Computed values

| compound | symmetry | functional | elastic tensor component C11 [GPa] | elastic tensor component C12 [GPa] | elastic tensor component C13 [GPa] | elastic tensor component C33 [GPa] | elastic tensor component C44 [GPa] | elastic tensor component C66 [GPa] |
|---|---|---|---|---|---|---|---|---|
| BiAgOS | P4/nmm | r²SCAN | 151 | 79.2 | 56.8 | 109 | 22.5 | 58.0 |